{"compound": "Hf-site Zn near the a-HfO2/a-InGaZn4O7 interface", "system": "z = 1.9 Å into a-HfO2 (z = 0 at interface 2), bonding neighbors: 8 O", "method": "r2SCAN", "remark": "one site in one model; a metastable level in HSE06; includes a wider rearrangement of the stack; a charge may be bound only by the small cell; the same calculation in HSE06 missed its lab check", "(-1/-2) charge transition level above the VBM of amorphous InGaZn4O7 [eV]": 0.44}
{"compound": "silver interstitial close to the amorphous Al2O3/amorphous InGaZn4O7 interface", "system": "depth 0.1 Å in amorphous InGaZn4O7 measured from interface 1, bonds to 4 O in the +3 charge state and to 4 O and 1 Zn in the +1 state", "method": "HISS", "remark": "one site in one model; includes a wider rearrangement of the stack; the defect moves or rebonds away from this site; not converged with the cell's size; its depth differs with its charge", "(+2/+1) charge transition level above the VBM of amorphous InGaZn4O7 [eV]": 1.37}